Within r2SCAN+SOC, the (11-20) surface of CaHgSn [P63mc] (9.6 Å film) is found to have an IP of 3.6 eV.
Within DFT-r2SCAN, B at the Zn position (site 2 of 3) in monoclinic Zn3S2Se [P2_1] (1 in every 12 substituted) is found to have a cell length a of 3.886 angstrom, a lattice parameter b of 6.259 angstrom, a c of 10.07 angstrom, a doped-site bond distance d_avg, averaged over the 4 nearest neighbours of 2.072 angstrom and a volumetric strain based on volume per atom of -2.865 %.
monoclinic Ba2InGaBi2 [Pm] was studied in DFT-PBEsol, where its average volume per atom equals 34 Å³ per atom.
Within N12-SX, a (110) slab of SrCaSn (film thickness ~11 Å) is found to have an IP of 3.2 eV.
tetragonal PtCd4 [I4/m] was studied in PET-OMat-S (machine-learned potential), where its average volume per atom equals 20 Å³ per atom.
Within r2SCAN+SOC, the orthorhombic Au5Ag6Sn(001) surface [Immm] (18.4 Å thin film) (remark: doubtful: it includes the strain energy of another functional's geometry) is found to have a surface energy per unit area of 1.1 J/m2.
Within AM05, SnGe [P-4m2] is found to have an electronic DOS in a window of about ±0.4 eV centered on the Fermi energy of 0.132 states/eV per atom.
Bi at the Sn position in rhombohedral TlSnCl3 (thallium tin trichloride) [R3c] (1 in every 6 substituted) was studied in optPBE-vdW (remark: doubtful: the moment doesn't fit the electron count, so bands are partly filled on this k-mesh), where its total spin moment ms of the cell equals 0.779 μ_B and its maximum local spin moment equals 0.247 μ_B.
The (101) surface of Sc2HfIn3 [P4/mmm] (9.2 Å film) was studied in DFT-PBEsol, where its surface energy per unit area equals 1.4 J/m2.
Within HISS, the (010) surface of Ca2SnTe3 [Immm] (9.5 Å film) is found to have a conduction band minimum below the vacuum level of 3.2 eV.
monoclinic Cd4Zn4Te3S5 [Cm] was studied in DFT-PBEsol, where its ρ_calc equals 5.188 g/cc, its mean nearest-neighbor separation equals 2.465 angstrom, its cell length a equals 28.16 angstrom, its lattice parameter b equals 4.135 angstrom, its c equals 7.129 angstrom and its β (conventional cell) equals 104.7 deg.
AuSn5Sb4 [I4/mmm] was studied in optB88-vdW (remark: doubtful: it includes the strain energy of another functional's geometry), where its enthalpy of formation equals 0.1 eV per atom.
P at the N position (next to 1 Li, 1 Nb and 4 Sc) in orthorhombic LiSc2NbN4 [Fmm2] (1 in every 16 substituted) was studied in RS-DDH, where its calculated largest eigenvalue gap in the neighborhood of the Fermi level equals 1.520 eV and its calculated HOMO-LUMO gap equals 1.520 eV.
The (001) surface of MgCd2S3 [Immm] (11.3 Å film) was studied in rev-vdW-DF2, where its IP equals 5.6 eV.
The (11-20) surface of hematite (ferric oxide) (9.4 Å thin film) was studied in DFT-r2SCAN, where its net magnetization equals 1.8 μ_B/atom.
V substituting for Mo in MoAl12 [Im-3] (1 in 4) was studied in HSE12s (remark: doubtful), where its electronic DOS in a window of about ±0.4 eV centered on the Fermi energy equals 0.300 states/eV per atom.
Ag at the In position in trigonal LaInAl [P31m] (1 in every 9 substituted) was studied in r2SCAN+SOC (remark: doubtful: it includes the strain energy of another functional's geometry), where its substitutional energy equals 0.5 eV.
Within DFT-r2SCAN, the tetragonal V8Ru(110) surface [I4/mmm] (12.6 Å thin film) is found to have a work function Φ of 4.9 eV.
Within DFT (LDA), a freestanding sheet of monoclinic LuInI6 [C2] (1-layer slab) is found to have a conduction band minimum below the vacuum level of 4.9 eV.
The (11-20) surface of hexagonal NaO (sodium peroxide) [P6_3/mmc] (5.5 Å thin film) was studied in r2SCAN+D4, where its surface energy per unit area equals 0.9 J/m2.
tetragonal MgHfZrAg [P4mm] was studied in DFT-PBEsol, where its Debye temperature from elastic constants equals 269.3 K.
Within DFT-r2SCAN, monoclinic ZrVO4 [C2/m] is found to have a maximum local spin moment of 0.794 μ_B.
the tetragonal CaCoNiSi2(100) surface [I-4m2] (5.8 Å thin film) was studied in DFT-HSE06 (remark: doubtful: it includes the strain energy of another functional's geometry), where its surface energy per unit area equals 1.6 J/m2.
Within HSE12s, the monoclinic Li4SeO5(001) surface [C2/c] (7.8 Å thin film) is found to have an IP of 6.9 eV.